crystal & space group & case & functional & remark & result \\
\hline
beta-Si₃N₄ & - & silicon-site rhodium, total spin moment of 1 μB in the 0 charge state and 2 μB in the -1 charge state & HSE & - & ΔQ (0/-1) 1.42 amu^½ Å; maximum ionic displacement between the 0 and -1 charge states 0.15 angstrom \\
bare Mo(110) & - & etch step NF3(g) → F (on 3 Mo) + NF2 (on 1 Mo) (NF3 breaking its N-F bond), 1.12 nm² cell & r2SCAN+rVV10 & - & q_Bader(N, reacting atom) at the TS 0.58 e; q_Bader(F, reacting atom) at the TS -0.35 e \\
CH3O adsorbed on Ru(0001) precovered with 1.3 PhEt per nm² & - & 1.59 nm² cell, PhEt: ethylbenzene & r2SCAN+rVV10//rev-vdW-DF2 & the same calculation in rev-vdW-DF2 missed its lab check on clean surfaces & formation energy relative to CH₄(g), H₂O(g) and H₂(g) 0.51 eV \\
the gas-phase dissociative ionization e⁻ + MgCp(NHMe) → Mg(NHMe) + Cp⁺ + 2 e⁻ & - & - & ωB97M-V//ωB97X-D3(BJ) & not checked against measurements & minimum energy thermochemically required for the reaction at 0 K 11.94 eV \\
β-LiAl & Fd3̄m & - & RPBE & not checked against measurements & Fermi surface area (both spin channels included) 9.53 Å⁻²; mean Fermi velocity v_F 5.94 ×10⁵ m/s; g(E_F), electronic density of states per atom at the Fermi level 0.214 states/(eV atom) \\
free-standing wurtzite (P6_3mc) ZnO(0001) slab with 2 cation layers & - & bare, faces named by its polarization as cut & one-shot HSE06 on r2SCAN+rVV10 orbitals and geometries & not checked against measurements; the film left that phase as it relaxed, and what it became depends on the search & surface excess energy per unit area relative to the parent crystal, averaged over both sides 0.664 J m⁻²; relative energy (bulk P63mc wurtzite taken as zero) 374.4 meV per cation \\
monoclinic ordered Hf₀.₅Zr₀.₅O₂ & Pc & zirconium-site lanthanum, polar orthorhombic phase, Hf and Zr in alternate (001) planes, charge +2, spin 3/2, about C1 symmetry, nucleus: Hf with 7 O at 2.02 to 2.32 Å, 5.11 Å from the atom with the most spin & PBEsol on HSE06 geometries & a lower, rearranged state exists; the ground state is unsure; the defect's images may have set the spin's place; the isotropic part lacks core polarization & A_iso(¹⁷⁷Hf) -5.57 MHz; axial part (A∥ − A_iso)/2 of the ¹⁷⁷Hf hyperfine tensor -0.30 MHz \\
decomposition of adsorbed CCCCC to adsorbed CCCC and adsorbed atomic carbon on Al/Co-terminated CoAl(110) & - & - & optB88-vdW//rev-vdW-DF2 & not checked against measurements & reaction energy at infinite separation of the adsorbed species -0.11 eV \\
amorphous InGaO_x (In/Ga = 3/1) & - & In atom (bonded to 5 O; 2.83 Å from the defect) at an O vacancy (charge 0; the missing O was bonded to 3 In; nearest metals In at 1.8 Å, In at 2.2 Å, In at 2.3 Å, In at 2.8 Å and Ga at 3.8 Å) & HSE06 on r2SCAN geometries & such values missed their lab check, which had only other elements; a learned potential made the glass; the sign means little, as η is near 1 & ¹¹⁵In quadrupole coupling C_Q (eQV_zz/h) -72 MHz \\
α-Al₂O₃ & - & aluminum vacancy adjacent to aluminum-site silicon, charge +1, spin 3/2, about C3 symmetry, nucleus: O with 3 Al at 1.87 to 1.94 Å, with the most spin, mean of 3 alike & PBEsol on HSE06 geometries & the ground state is unsure & isotropic ¹⁷O HFCC -8.88 MHz; axial component of the ¹⁷O hyperfine tensor, (A∥ − A_iso)/2 -31.7 MHz; ¹⁷O quadrupolar coupling constant C_Q -9.31 MHz; spin density integrated over the atom's Voronoi cell 0.618 electrons \\
[Co(NH₃)₃(H₂O)₃]³⁺(aq) & - & S = 0 state in an octahedral environment & ωB97M-V/SMD//B3LYP-D4 with no outer waters & a species may have a lower form & ε_HOMO -12.778 eV; lowest unoccupied molecular orbital (LUMO) energy (state may be diffuse) -0.597 eV; ΔG_solv (implicit solvent) -1941.8 kJ mol⁻¹; electric dipole moment with respect to the center of mass 1.31 D \\
gas-phase dissociation RuCpMe(CO) → RuMe(CO) + Cp & - & - & ωB97M-V//ωB97X-D3(BJ) & not checked against measurements & bond strength (BDE, 0 K) 3.77 eV \\
TiO₂ (rutile) & - & (110) film strained 50% of the way to the lattice of IrO2, space group Cmm2 & HSE06 on r2SCAN+rVV10 geometries & not checked against measurements & calculated band gap E_g 3.5 eV \\
amorphous In-Ga-Zn oxide (In:Ga:Zn = 2:1:2) & - & Ga atom (with a share of the trapped electrons; neighbours O at 1.91, 1.99 and 2.05 Å; nearest metal In at 3.09 Å; 1.56 Å from the defect) at an O vacancy holding one H (charge -1; as H on metal; the missing O was bonded to 3 In and 1 Ga; nearest metals Ga at 1.6 Å, In at 2.2 Å, In at 2.4 Å, In at 2.5 Å and Ga at 3.4 Å) & r²SCAN & not checked against measurements; a learned potential made the glass; the structure isn't a minimum in HSE06; it may ionize in a larger cell; metals trap two of the electrons, and in HSE06 such forms are almost never as stable as charge +1; without the cell's charged background, about 0.2 eV higher per unit of positive charge; with the core hole its sign may differ & initial-state chemical shift of the Ga 1s binding energy from its mean in the defect-free film 0.06 eV; defect-induced initial-state shift in the Ga 1s binding energy of the same atom -0.20 eV \\
tetragonal (P42/nmc) HfO2 with Al on 6.25% of the cation sites and compensating vacancies on 1.56% of the O sites & - & clamped to the polar phase's (111) plane at -3% biaxial strain, in its own lowest orientation, one quasi-random Hf30Al2O63 cell & r²SCAN & the same calculation in r2SCAN+rVV10 missed its lab check; the tetragonal cell is distorted, and is tetragonal only on average & energy relative to the antipolar Pbca film -41.9 meV per formula unit \\
a-SiO₂ (4.1 OH/nm²) after the reaction O-H* + Ru(tmm)(CO)₃ → O-Ru(CO)₃(tmm·H)* & - & reaction Ru(CO)3(tmm·H)* + H2 → Ru(CO)2(tmm·H)(H2)* + CO, 1.45 nm² periodic slab, gas held at 10 Pa & transition-state theory on HSE06-D3(BJ)//r2SCAN+rVV10 & not checked against measurements; a lower path may exist; one patch of a glass that a learned potential made; the ligand could probably leave far faster unaided; the slab has a lower form; with estimated vibrations & log10 of the rate constant from the adsorbed state in s⁻¹ at 250 °C -2.8 \\